First-principles data

scalar-relativistic r2SCAN predicts that a pair of neutral Li and Y atoms in vacuum (energetically most favorable electronic state identified) has an energy of the next electron configuration found above the lowest (0.35 Å apart) of 0.60 eV, an energy of the next electron configuration found above the lowest (0.4 Å apart) of 0.22 eV, an energy of the next electron configuration found above the lowest (0.45 Å apart) of 0.11 eV, an energy of the next electron configuration found above the lowest (0.5 Å apart) of 0.16 eV, an energy of the next electron configuration found above the lowest (0.6 Å apart) of 0.14 eV and an energy of the next electron configuration found above the lowest (0.7 Å apart) of 0.53 eV. PBEsol on r2SCAN+rVV10 geometries gives a slab model of the monoclinic ZrO$_{2}$ (111) surface (P21/c, free-standing, 2 cation layers) (H$_{2}$O uptake: 4 per 49 Å² per face) (remark: the same calculation in r2SCAN+rVV10 missed its lab check) a surface energy (mean of both faces, relative to the crystal and free H2O at 0 K) of -0.23 J/m2 and an energy change from the bare film (per H2O taken up, negative if favorable) of -1.146 eV. transition-state theory on r2SCAN+rVV10 predicts that the etch step (*Si)3SiBr + HF(g) → (*Si)2SiBrF + *SiH (HF breaking the Si-Si back bond) on Si(111), with one H on each top Si atom (1.15 nm² cell) (remark: this method missed its lab check on barriers; other bonds change too) has a log10 of the rate of crossing the barrier in s⁻¹ (from the gas at 1 Torr, per free site, 25 °C) of -26.4, a log10 of the rate of crossing the barrier in s⁻¹ (from the gas at 1 Torr, per free site, 250 °C) of -13.9, a log10 of the rate of crossing the barrier in s⁻¹ (from the gas at 1 Torr, per free site, 600 °C) of -7.2, a log10 of the rate constant of crossing the barrier in s⁻¹ (from the adsorbed state, 25 °C) of -20.7 and a log10 of the rate constant of crossing the barrier in s⁻¹ (from the adsorbed state, 250 °C) of -6.9. DD-RSH-CAM gives a P$_\text{i}$ center in ordered Hf$_{0.5}$Zr$_{0.5}$O$_{2}$ [P2$_{1}$, no. 4] (ordered alloy) (remark: a lower state may be missing; an unsure finite-size correction; this method missed its lab check) a transition level above valence band (+5/+3) of 3.47 eV and a transition level below conduction band (+5/+3) of 3.27 eV. transition-state theory on rev-vdW-DF2//r2SCAN+rVV10 predicts that the reaction butanal → C4H7O* + H* (as an enolate) on Cu$_{2}$O(100) model of the Cu native oxide, with 5.6 bridging OH sites per nm² (supercell area 1.43 nm², p$_{gas}$ = 10 Pa) (remark: this method missed its lab check on sticking probabilities; a by-product's leaving isn't counted; a lower path may exist; the product can fall back, so it assumes a further step that takes 1 s; with estimated vibrations) has a log10 of the net rate per site in s⁻¹, ignoring competing reactions (150 °C) of -12.6, a log10 of the net rate per site in s⁻¹, ignoring competing reactions (250 °C) of -12.9, a log10 of the net rate per site in s⁻¹, ignoring competing reactions (350 °C) of -13.2 and a log10 of the net rate per site in s⁻¹, ignoring competing reactions (450 °C) of -13.3. r2SCAN+rVV10 gives TiCl$_{4}$ on clean In$_{0.5}$Ga$_{0.5}$As(110) (molecularly adsorbed at 0.69 per nm²) (remark: the alloy is an ordered stand-in) a shortest bond from adsorbate Cl to surface In of 2.68 Å, a shortest bond from adsorbate Ti to surface As of 2.51 Å, a shortest bond from adsorbate Cl to surface Ga of 2.47 Å and a largest change in Ti-Cl bond length on adsorption of 0.256 Å. r2SCAN meta-GGA predicts that Sb_i in amorphous Al$_{2}$O$_{3}$ (charge state q = +1, lowest-energy site per supercell, averaged over supercells) (remark: this method missed its lab check; a learned potential made the glass) has a distance from Sb to its nearest atom of 2.11 Å. ωB97M-V//r2SCAN+rVV10 predicts that tricarbonyl(trimethylenemethane)ruthenium adsorbed on a full inhibitor layer of dichlorodimethylsilane (bound by SiMe2Cl2 + H* → SiC2H6Cl* + HCl; 2.6 per nm²), less one molecule per cell, on a-Si$_{3}$N$_{4}$ with an areal density of 4.3 per nm² for NH$_{2}$ and 4.3 per nm² for NH (cell footprint 1.16 nm²) (remark: not checked against measurements; one patch of a glass that a learned potential made; the slab has a lower form) has a molecular adsorption energy (negative if bound) of -0.65 eV.